DFT results

r²SCAN+rVV10//rev-vdW-DF2 run on the reaction Ir(CH2CHCHCH2)* + O* → Ir(CH2CHCHCH)* + OH* on Ir(100) (remark: this method puts whole depositions too far uphill) finished: reaction energy E_rxn, non-interacting separate adsorbates = -0.22 eV
TASK on r²SCAN+rVV10 geometries run on 2H-phase WSe2 (P63/mmc) with 4.17% Os-for-W substitution (dopant concentration 6.7×10²⁰ cm⁻³), layered bulk, q = 0 dopants in a periodic supercell, cell fixed at the host r2SCAN+rVV10 lattice, dopant site mm2, spin-orbit coupling not included (remark: not checked against measurements; one dopant per cell can't show mixed charge states) finished: number of free charge carriers in the host bands per impurity atom = 0.00
collision-limit rate theory on ωB97M-V//ωB97X-D3(BJ) run on gas-phase reaction TiH2Br2 + H2 → TiH3Br + HBr (remark: this method missed its lab check on rates; no saddle was found, and the real rate may be far lower) finished: log10 of an upper bound on the high-pressure-limit rate coefficient in cm³ molecule⁻¹ s⁻¹ at 100 °C = -34.7, log10 of an upper bound on the high-pressure-limit rate coefficient in cm³ molecule⁻¹ s⁻¹ at 200 °C = -29.1, log10 of an upper bound on the high-pressure-limit rate coefficient in cm³ molecule⁻¹ s⁻¹ at 300 °C = -25.4, log10 of an upper bound on the high-pressure-limit rate coefficient in cm³ molecule⁻¹ s⁻¹ at 400 °C = -22.8
LC-ωPBE run on germanium dangling bond with two Si back-bonds and one Ge back-bond near the SiO2/Si0.75Ge0.25(001) interface, Si0.75Ge0.25 relaxed, 1.4 Å into the Si0.75Ge0.25 from interface 1, total charge 0, reaction: Ge• + H2 → Ge-H + H (remark: one path at one site in one model; an end point may not be fully relaxed; the same calculation in HSE06 missed its lab check) finished: asymptotic reaction energy (separated reactants to separated products) = 1.31 eV
ωB97M-V//ωB97X-D3(BJ) run on gas-phase protolysis Sc(acac)3 + HI → Sc(acac)2I + Hacac, Hacac: acetylacetone (enol), acac: acetylacetonate (remark: this method missed its lab check on transition metals' reaction enthalpies) finished: enthalpy change from reactants to products at 298 K = 39.1 kJ mol⁻¹, ΔG_rxn (100 °C, 1 bar) = 24.7 kJ mol⁻¹, ΔG_rxn (200 °C, 1 bar) = 20.7 kJ mol⁻¹, ΔG_rxn (300 °C, 1 bar) = 16.9 kJ mol⁻¹, ΔG_rxn (400 °C, 1 bar) = 13.2 kJ mol⁻¹
r2SCAN run on amorphous multicomponent oxide with In, Ga and Zn cations in a mole ratio of 2:1:2, In atom (bonded to 5 O; 2.85 Å from the defect) at interstitial H (charge -1; as a hydroxyl; nearest metals Zn at 2.5 Å, In at 2.8 Å, In at 3.0 Å, In at 3.1 Å and Zn at 3.2 Å) (remark: such values missed their lab check, which had only other elements; a learned potential made the glass; metals trap two of the electrons, and in HSE06 such forms are almost never as stable as charge +1) finished: quadrupole coupling constant C_Q of ¹¹⁵In = -257 MHz, quadrupolar asymmetry parameter ηQ = 0.63
r2SCAN run on S replacing Si at the (103)[010] STGB in C11b MoSi2, 1 solute atom per 0.99 nm² (remark: not checked against measurements) finished: surface binding energy of the solute with respect to a substitutional site in bulk MoSi2, most stable site on either fracture surface, negative for binding = -2.89 eV
HSE06 on r²SCAN geometries run on amorphous Ga-Zn-O with Ga:Zn = 2:1, O atom (bonded to 1 Ga and 2 Zn; 2.72 Å from the defect) at an O vacancy holding one H (charge +1; as H on metal; the missing O was bonded to 2 Ga and 1 Zn; nearest metals Ga at 1.8 Å, Zn at 2.1 Å, Ga at 2.7 Å, Ga at 3.6 Å and Ga at 3.6 Å) (remark: such values missed their lab check; a learned potential made the glass) finished: ¹⁷O quadrupole coupling constant (C_Q) = 5.57 MHz
HSE06 on r²SCAN+rVV10 geometries run on wurtzite Zn0.67Mg0.33O with Sc on 4.17% of the cation sites and compensating vacancies on 2.08% of the cation sites, stress-free, one quasi-random Zn29Mg16Sc2O48 cell, lowest unconstrained path found for polarization reversal in 48 formula units (remark: not checked against measurements) finished: barrier height for polarization switching = 35.8 meV per formula unit
HSE06 run on corundum (alumina), C_Al-La_Al pair, minimum-energy configuration at every charge state (remark: the supercell may bias an open shell's anisotropy; not checked against measurements) finished: rate of change of formation energy with (001) in-plane biaxial tensile strain at charge 0 = -694 meV/%, strain sensitivity of the defect formation energy under [100] uniaxial tensile stress, signed minimum over orientations (q = 0) = -346 meV/%, strain sensitivity of the defect formation energy under [100] uniaxial tensile stress, signed maximum over orientations (q = 0) = -176 meV/%
LAK on r²SCAN geometries run on amorphous InGaZnO4 generated with a cooling rate of 3 K/ps, O atom (bonded to 2 In and 2 Zn; 2.63 Å from the defect) at an O vacancy holding two H (charge +2; as one H on metal and a hydroxyl; the missing O was bonded to 2 In and 2 Zn; nearest metals In at 2.1 Å, In at 2.1 Å, Zn at 2.2 Å, Zn at 2.5 Å and Ga at 3.4 Å) (remark: such values missed their lab check; a learned potential made the glass; the sign means little, as η is near 1) finished: ¹⁷O quadrupole coupling constant (C_Q) = 1.54 MHz
r²SCAN+rVV10 run on capacitor at V = 0 (film: wurtzite AlN (0001), both electrodes: RuO2 (101) with O termination), 8 cation planes thick, rutile RuO2 strained to fit the film, single domain, polarized from bottom to top, with one N moved from the film's outermost layer into the electrode at the top interface, one per 50 Å², neutral cell, planes counted from the interface that the polarization points away from (remark: not checked against measurements; an electrode reconstructed) finished: out-of-plane polar cation–anion displacement δz in cation plane 7 = 0.56 Å, out-of-plane polar cation–anion displacement δz in cation plane 8 = 0.58 Å
HISS run on Cl at an interstitial site in amorphous Ga-Zn oxide (Ga:Zn = 1:5 at. ratio), EF = E_CBM, μ = ½E(Cl2) (remark: a learned potential made the glass; not checked against measurements) finished: σ(E_f) over sites, q = -1 = 0.48 eV
ωB97X-D3(BJ) run on proton-transfer transition state of the gas-phase ligand exchange RhCl3 + CH3C(O)OH → Rh(CH3C(O)O)Cl2 + HCl, reaction path with spin multiplicity 3 finished: length of the developing hydrogen–chlorine bond = 1.42 Å, Mayer's bond order for the nascent hydrogen-chlorine bond = 0.69
HSE06 on r²SCAN geometries run on amorphous In-Zn-O with In:Zn = 1:3, O atom (bonded to 1 In and 3 Zn; 3.33 Å from the defect) at two interstitial H from a split H2 (charge 0; as one H on metal and a hydroxyl; the metals nearest to either H are Zn at 1.6 Å, Zn at 1.7 Å, Zn at 2.5 Å, Zn at 2.5 Å and In at 2.7 Å) (remark: such values missed their lab check; a learned potential made the glass; includes a lasting rearrangement of the glass) finished: ¹⁷O quadrupole coupling constant (C_Q) = 3.05 MHz
PBEsol ΔSCF on r²SCAN+rVV10 geometries run on hydroxylated monoclinic HfO2(001) surface (7.6 bridging OH/nm²), surface Hf atom (bonded to 6 O, and to O of the adsorbate; 1.1 Å below the adsorbate-free surface's top heavy atom) beside the adsorbed product of the step O-H* + Ti(OiPr)4 → O-Ti(OiPr)3* + iPrOH, adsorption density 0.95 nm⁻² (remark: its lab check passed, but had no case like this; its calibration, in a metal, may not carry over; the product may have lower forms; less sure for a transition metal in a compound) finished: binding energy Eb of the hafnium 4f7/2 level with respect to the vacuum level of the surface without adsorbates (calibrated to one measured line) = 20.87 eV
r²SCAN+rVV10 run on clean Si(001)-2×1, band of the Ge-N stretch of NH2 bonded to Ge (mixed with the wag of NH2 bonded to Ge; one mode per cell) at the reacting site after the step NH3(g) → NH2* + H* (at neighbouring atoms of two dimers in one row (bare Ge and bare Ge)), 2.4 nm² cell (remark: the product may have lower forms) finished: mean length of the bonds involved in the stretch = 1.865 Å, Cartesian harmonic force constant k coupling the two atoms along their bond = 15.7 eV/Å², fraction of the band's vibrational character from the assigned motion = 61 %
HSE06 run on wurtzite-structure GaN containing 4.17 at.% calcium and 4.17 at.% tin relative to total cations, relaxed lattice parameters and positions (zero stress), one Ga44Ca2Sn2N48 SQS, no configurational averaging (remark: not checked against measurements) finished: a lattice parameter = 3.221 Å, c = 5.221 Å
HSE06 run on oxygen vacancy in amorphous In–Ga–Zn–O (In:Ga:Zn = 10:1:1), EF = E_CBM, μ = ½E(O2) (remark: a learned potential made the glass; not checked against measurements) finished: standard deviation over samples of the lowest formation energy among all sites, charge +2 = 0.15 eV
BEEF-vdW on rev-vdW-DF2 geometries run on uncovered (110) surface of GeO2 with the rutile structure, ordered monolayer of the sulfonic acid C10H5F17O3S (R-SO3H → RSO3* + H*, R = 1H,1H,2H,2H-perfluorodecyl, H* on a surface anion), grafting density 2.8 molecules/nm², 1 per simulation cell (remark: not checked against measurements; sensitive to the slab's thickness) finished: average reaction energy per adsorbate (uncoated surface and gas as reference, negative = favourable) = -2.67 eV
HSE06 run on Si on Al's site near the interface of amorphous Al2O3 on amorphous SiO2, 1.0 Å into the amorphous Al2O3 from interface 2, at a site bonded to 4 O (remark: one site in one model) finished: total spin magnetic moment (q = -1) = 0.00 Bohr magnetons, shortest interatomic distance from the Si atom to a bonded neighbour, O, charge state -1 = 1.725 Å, atomic charge of Si in the intrinsic atomic orbital basis, charge state -1 = 1.22 e
RPBE on rescaled r²SCAN geometries run on Ni3Si (Pm-3m), Cl trapped at a vacancy of Ni, Cl next to 4 Ni and 4 Si, including the vacancy's formation, Cl taken from Cl2 gas, removed Ni referred to the pure element (remark: not checked against measurements) finished: dissolution energy neglecting zero-point vibrations = 3.91 eV, solution energy including r2SCAN zero-point energy = 3.95 eV
r²SCAN+rVV10 run on O₂Si-back-bonded Si dangling bond near the SiO2/Si(110) interface, 1.4 Å into the amorphous SiO2 from interface 1, total charge 0, reaction: among the atoms of Si• + H2S, a step that breaks S-H and forms Si-H (remark: one path at one site in one model; the reactants have a lower arrangement; not checked against measurements) finished: energy of the reaction-path starting point relative to the neutral dangling bond and H2S at infinite separation = 0.25 eV
r²SCAN+rVV10 run on α-quartz SiO2(10-10) with 7.6 vicinal silanols per nm², band of the O-H stretch of weakly hydrogen-bonded OH bonded to Si (3 modes per cell) at the reacting site before the step O-H* + HfCl4 → O-HfCl3* + HCl, 1.3 nm² cell finished: mean length of the bonds involved in the stretch = 0.971 Å, Cartesian harmonic force constant k coupling the two atoms along their bond = 45.7 eV/Å², d(H···O) = 2.21 Å